Computed values

| Compound | Symmetry | System | Functional | Result |
|---|---|---|---|---|
| Zn2SnGeP4 | I-4 | - | DFT (r2SCAN) | lowest Γ-point phonon frequency excluding acoustic modes (imaginary reported as negative) 93.18 cm-1 |
| intermetallic MoRu4Co | R3 | under biaxial strain of +1.6% in the (0001) plane | DFT (r2SCAN) | lowest Γ-point phonon frequency excluding acoustic modes (imaginary reported as negative) 140.8 cm-1 |
| TiNbAgAl5 | P4/mmm | - | PET-OMat-S (machine-learned potential) | lowest Γ-point phonon frequency excluding acoustic modes (imaginary reported as negative) 47.46 cm-1 |
| Cd4S3Se | I4/mmm | - | optB88-vdW | lowest Γ-point phonon frequency excluding acoustic modes (imaginary reported as negative) 47.04 cm-1 |
| intermetallic Nb8Ag | I4/mmm | under biaxial strain of +1% in the (001) plane | DFT-PBEsol | lowest Γ-point phonon frequency excluding acoustic modes (imaginary reported as negative) 100.0 cm-1 |
| CsKLa2O4 (cesium potassium lanthanum oxide) | P-6m2 | - | DFT (r2SCAN) | lowest Γ-point phonon frequency excluding acoustic modes (imaginary reported as negative) 36.49 cm-1; lattice thermal conductivity at 300 K, averaged over x, y and z 4.134 W/m·K; κph(300 K) perpendicular to the c axis 5.157 W/m·K; lattice thermal conductivity parallel to c (300 K) 2.087 W/m·K; mean κ_lat of the monoisotopic crystal at T = 300 K 4.141 W/m·K |
| Al2B4N3P3 | C222 | under uniaxial strain of -1.5% in the [100] direction | DFT (r2SCAN) | lowest Γ-point phonon frequency excluding acoustic modes (imaginary reported as negative) 192.6 cm-1; lattice thermal conductivity at 300 K, averaged over x, y and z 33.49 W/m·K; mean κ_lat of the monoisotopic crystal at T = 300 K 33.82 W/m·K |
| GaPTe2Se2 | P1 | - | DFT (r2SCAN) | lowest Γ-point phonon frequency excluding acoustic modes (imaginary reported as negative) 45.60 cm-1; ε∞ (isotropic average) 8.198; static refractive index n(0) averaged over directions 2.863 |